HfO<sub>2</sub>, tetragonal, S.G. P42/nmc, lattice-matched to the polar phase's (111) plane under +1% biaxial strain, in its own preferred orientation by energy / PBEsol (remark: the same calculation in r2SCAN+rVV10 missed its lab check) / energy difference from the polar Pca2_1 film, E − E<sub>film</sub>(Pca2_1) 72.0 meV per formula unit